Computed values

1. Ga3PAsSb (space group Cm): r²SCAN+D3(BJ) calculated smallest direct gap 0.506 eV
2. NbS2, neutral S vacancy defect in a sheet, 36-atom cell, S-rich growth conditions: LDA (remark: doubtful) formation energy 1.81 eV
3. Pt3PdGeSi3 (space group Pm): LDA density of states within about 0.4 eV of the Fermi level 0.269 states/eV per atom
4. rock-salt BaS, (110)-oriented surface, d_slab = 11.4 Å: HSE06 calculated smallest direct gap 2.550 eV; vs observed: bulk BaS (NaCl structure, Fm-3m): smallest direct gap = 3.94 eV (2 K, at X)
5. β-Si3N4, C incorporated on the N sublattice (site 1 of 2), 1/16 substitution: PBE net spin moment of the cell 1 μB, largest spin moment on one atom 0.226 μB
6. TaSiC2 (space group P3m1), Sb incorporated on the Ta sublattice (site 1 of 2), 1/8 substitution: PBE substitution energy 3.70 eV
7. ordered Mg0.5Cd0.5Se (space group R3m): PBEsol volume 27.2 Å³/atom
8. BaSbCl (space group Cc), (010) surface, 5.3 Å film: PBE (remark: doubtful: the cells may differ in a second way, such as a distortion that only some of them made, so their differences needn't come from the stated change) surface energy -0.14 J/m2
9. WVS2Se2 (space group P-6m2), neutral W vacancy defect, simulation box of 24 atoms: PBE+D3(BJ) mean outward shift of the defect site's first shell of neighbours -0.048 Å, largest shift of a host atom 0.049 Å
10. Hf2Ti2AuZn (space group Cm): PBEsol volume 17.7 Å³/atom
11. ordered Si1.5Ge0.5C (space group I-4m2), (100)-oriented surface, d_slab = 6.5 Å: PBEsol surface energy 1.38 J/m2
12. ordered SnTe0.5Se0.5 (space group P4/mmm): HSE03 (remark: doubtful: the step to a band edge, which was taken from another method's bands, may not hold here) calculated band gap 0.00 eV